DFT results

Within r2SCAN molecular dynamics, the recoil ejection of N from the surface of initially bare Cu(110), then modified (added N: 2.8 per nm²) (kick along the outward normal to the N atom, which has 4 N-Cu bonds to the surface and lies 0.02 Å below the highest atom, 0.72 nm² cell at 0 K) (remark: not checked against measurements) is found to have a residual outward E$_k$ of escaped N (est., E$_{recoil}$ = 5.247 eV) of 0.06 eV and a residual outward E$_k$ of escaped N (est., E$_{recoil}$ = 6.893 eV) of 1.94 eV.